DFT results

With r²SCAN+rVV10, we obtain for ZnNi3S4 (R3m) (remark: the magnetic order is undecided) a largest site-resolved magnetic moment of 0.89 μ_B, a μ0M of 0.00 T and an absolute spin polarisation at the Fermi level of 0.00 %. With r2SCAN, we obtain for KCu2Ni2S3 (P4mm) (remark: the magnetic order is undecided) a largest site-resolved magnetic moment of 0.64 μ_B, a μ0M of 0.00 T, an absolute spin polarisation at the Fermi level of 0.00 % and a min(E_non-FM) − EFM of -1 meV per magnetic atom. With r2SCAN, we obtain for Ir4O (Pm-3m) a largest site-resolved magnetic moment of 0.52 μ_B, a μ0M of 0.43 T, an absolute spin polarisation at the Fermi level of 11 % and a min(E_non-FM) − EFM of 19 meV per magnetic atom. With r2SCAN, we obtain for YCoHfN3 (Pnma) (remark: the magnetic order is undecided) a largest site-resolved magnetic moment of 0.93 μ_B, a μ0M of 0.00 T, an absolute spin polarisation at the Fermi level of 0.00 % and a min(E_non-FM) − EFM of 0.0 meV per magnetic atom. Calculations on AlVSeS3 (P2_1/m) with r²SCAN+rVV10 (remark: the magnetic order is undecided) yield a largest site-resolved magnetic moment of 1.36 μ_B, a μ0M of 0.13 T, an absolute spin polarisation at the Fermi level of 73 % and a min(E_non-FM) − EFM of 0.0 meV per magnetic atom. With r²SCAN+rVV10, we obtain for HfNi4As4 (I4/mmm) (remark: the magnetic order is undecided) a largest site-resolved magnetic moment of 0.18 μ_B, a μ0M of 0.00 T, an absolute spin polarisation at the Fermi level of 0.00 % and a min(E_non-FM) − EFM of -1 meV per magnetic atom. Calculations on ThMn3Ga2 (P6/mmm) with r2SCAN yield a largest site-resolved magnetic moment of 3.60 μ_B, a μ0M of 0.00 T, an absolute spin polarisation at the Fermi level of 0.00 % and a min(E_non-FM) − EFM of -51 meV per magnetic atom. With r2SCAN, we obtain for Cu2RuO5 (C2/c) a largest site-resolved magnetic moment of 0.69 μ_B and a μ0M of 0.00 T. With r²SCAN+U, we obtain for LiMnTiO4 (P3_121) a largest site-resolved magnetic moment of 3.36 μ_B, a μ0M of 0.00 T and a min(E_non-FM) − EFM of -47 meV per magnetic atom. With r2SCAN, we obtain for Cr3Zn (Pm-3n) a largest site-resolved magnetic moment of 2.98 μ_B, a μ0M of 0.00 T, an absolute spin polarisation at the Fermi level of 0.00 % and a min(E_non-FM) − EFM of -349 meV per magnetic atom. Calculations on Pr2Co2In (I4_1/amd) with r2SCAN (remark: 4f moments left out) yield a largest site-resolved magnetic moment of 1.58 μ_B, a μ0M of 0.19 T, an absolute spin polarisation at the Fermi level of 23 % and a min(E_non-FM) − EFM of 15 meV per magnetic atom. Calculations on Y2CoNi9 (Immm) with r2SCAN yield a largest site-resolved magnetic moment of 1.89 μ_B, a μ0M of 0.36 T, an absolute spin polarisation at the Fermi level of 51 % and a min(E_non-FM) − EFM of 185.4 meV per magnetic atom. With r2SCAN, we obtain for Mn3Ru3Sn2Ge (P-62m) a largest site-resolved magnetic moment of 3.91 μ_B, a μ0M of 1.05 T, an absolute spin polarisation at the Fermi level of 35 % and a min(E_non-FM) − EFM of 64 meV per magnetic atom. With r2SCAN, we obtain for Pt2Au2ZrO5 (P-3m1) (remark: the magnetic order is undecided) a largest site-resolved magnetic moment of 0.35 μ_B, a μ0M of 0.01 T, an absolute spin polarisation at the Fermi level of 26 % and a min(E_non-FM) − EFM of 0.0 meV per magnetic atom. Calculations on Li3MnAl2NbO7 (Pca21) with r²SCAN+U yield a largest site-resolved magnetic moment of 3.73 μ_B, a μ0M of 0.00 T and a min(E_non-FM) − EFM of -388 meV per magnetic atom. With r2SCAN, we obtain for Na2NiTi6N9 (C2/m) a largest site-resolved magnetic moment of 0.87 μ_B, a μ0M of 0.00 T and a min(E_non-FM) − EFM of -6 meV per magnetic atom.